Simulation summary

With r²SCAN+rVV10, we obtain for a short-circuited metal-ferroelectric-metal capacitor of P4mm PbZr0.5Ti0.5O3(001) with SrO-terminated SrRuO3(001) as the metal (17 cation planes thick, ending in (Zr,Ti)O2, ordered alloy, cubic perovskite SrRuO3 strained to fit the film, abrupt single-domain model, at the interface that the polarization points away from) (remark: not checked against measurements) a Ti(film)–Sr(electrode) contacts per unit interface area of 12.6 per nm², a minimum distance between Ti in the film and Sr in the electrode of 3.47 Å and an average Ti(film)–Sr(electrode) contact distance of 3.47 Å.
Calculations on a Zn atom (bonded to 4 O; to 5 O without the defect; 2.30 Å from the defect) at an O vacancy holding two H (charge +2; as one H on metal and a hydroxyl; the missing O was bonded to 2 Ga and 1 Zn; nearest metals Ga at 1.8 Å, Ga at 1.9 Å, Zn at 2.3 Å, Zn at 2.7 Å and Zn at 3.6 Å) in amorphous Ga-Zn mixed oxide with a molar Ga-to-Zn ratio of 1:2 with r²SCAN (remark: not checked against measurements; a learned potential made the glass; without the cell's charged background, about 0.2 eV higher per unit of positive charge; with the core hole its sign may differ) yield an initial-state Zn 1s core-level binding energy shift relative to the Zn average in the defect-free film of 1.03 eV and a change in the atom's initial-state Zn 1s binding energy on introducing the defect of 1.03 eV.
Calculations on the band of the symmetric C-H stretch of CH3 bonded to N (4 modes per cell) at the reacting site after the step N-H* + Hf(NMe2)4 → N-Hf(NMe2)3* + HNMe2 on β-Si3N4(0001) with 6.0 NH2 and 6.0 NH per nm² (1.5 nm² cell) with r²SCAN+rVV10 (remark: such values missed their lab check in r2SCAN+rVV10; the product may have lower forms) yield an intensity-weighted average harmonic wavenumber of 2908 1/cm, a fundamental frequency in the Morse oscillator model of 2776 1/cm and a harmonic wavenumber after deuteration (H → D) of 2094 1/cm.
Calculations on an O atom (bonded to 2 Ga and 1 Zn at 1.80 to 1.96 Å) in amorphous 2:2:1 indium-gallium-zinc oxide (quenched sample no. 2, free of defects) with LAK on r²SCAN geometries (remark: such values missed their lab check; a learned potential made the glass) yield a nuclear quadrupole coupling constant C_Q of ¹⁷O of 5.35 MHz.
With r²SCAN, we obtain for a Zn atom (bonded to 4 O; to 5 O without the defect; 2.29 Å from the defect) at an O vacancy holding two H (charge 0; as two H on metals; the missing O was bonded to 2 Ga and 2 Zn; nearest metals Zn at 1.8 Å, Ga at 2.0 Å, Ga at 2.1 Å, Zn at 2.3 Å and Ga at 3.3 Å) in amorphous Ga-Zn mixed oxide with a molar Ga-to-Zn ratio of 5:1 (remark: not checked against measurements; a learned potential made the glass; with the core hole its sign may differ) an initial-state Zn 1s core-level binding energy shift relative to the Zn average in the defect-free film of 0.24 eV and a change in the atom's initial-state Zn 1s binding energy on introducing the defect of 0.28 eV.
With LC-ωPBE-D3(BJ)/SMD//B3LYP-D4, we obtain for HF-mediated Si–N bond cleavage in the Si(NHSiH3)3-NH2 cluster model of SiN_x in water (3 additional explicit water molecules, 1 M etchant, associative mechanism) (remark: this method missed its lab check; ωB97M-V's Si-N barriers are far below those from measured etch rates) a Δ‡G at 25 °C (greatest increase from the reactants or any preceding local minimum) of 25.9 kJ/mol and a base-10 logarithm of the per-bond Eyring rate in s⁻¹ at 25 °C and an etchant concentration of 1 mol L⁻¹ of 8.2.
Calculations on S on Si's site at the coherent twin boundary on (111) in Si in Fd-3m (charge 0) with PBEsol on rescaled r²SCAN geometries (VASP) (remark: not checked against measurements) yield a segregation energy at the site closest to the fault plane (negative = bound) of 0.019 eV and an E_seg at the most stable site near the fault, negative for binding of -0.129 eV.
Calculations on the surface reaction CCHO* + O* ⟶ CCO* + OH* on the Mo(111) slab with rev-vdW-DF2 yield a d(C–H) at the transition state for the bond being cleaved of 1.40 Å, a dTS(H-O), forming bond of 1.29 Å, a magnitude of the imaginary frequency at the transition state in the rigid-slab approximation of 1465 1/cm, a net Bader charge on the adsorbate in the activated complex of -2.66 e and a ZPE(TS) − ZPE(reactant state) of -0.13 eV.
Calculations on the aqueous-phase conversion of [Ga(H2O)6]³⁺ to [Ga(C7H3NO4)(H2O)3]⁺ by uptake of C7H3NO4²⁻ and loss of 3 H2O (ligand, in any protonation state: dipicolinate) with r²SCAN-D4/SMD//B3LYP-D4 with 12 explicit outer waters (remark: the same calculation in ωB97M-V/SMD missed its lab check; the method's mean absolute error on like measurements is 1.9 log units; a structure keeps a stray imaginary mode) yield a log10 of the stability constant at 25 °C of 14.7.
Calculations on the gas-phase reaction InH2(CF3) → InH + CHF3 with PBE0-D3(BJ) (remark: not checked against measurements) yield a one-step enthalpic barrier at 298 K of 208.8 kJ/mol and a molar entropy of activation for one step at 298 K and 1 bar of 5 J/(mol K).
With ωB97M-V//ωB97X-D3(BJ), we obtain for the gas-phase dissociative electron attachment e⁻ + VO2Cl → VO2 + Cl⁻ (remark: not checked against measurements; unsure, as CCSD(T) disagrees) a thermochemical threshold at 0 K of 0.53 eV.
Calculations on aqueous [Ag(C6H5N3)(H2O)3]⁺ (roughly tetrahedral, singlet, ligand bound by 1 ring N, protonated at ring N; ligand, in any protonation state: benzotriazole) with ωB97M-V/SMD//B3LYP-D4 with no outer waters (remark: a structure keeps a stray imaginary mode) yield an IAO partial charge of Ag of 0.76 e, an intrinsic atomic orbital charge on the benzotriazole ligand of 0.16 e, a mean IAO partial charge on the H₂O ligands of 0.03 e and a partial charge on the most positive H atom from intrinsic atomic orbital analysis of 0.428 e.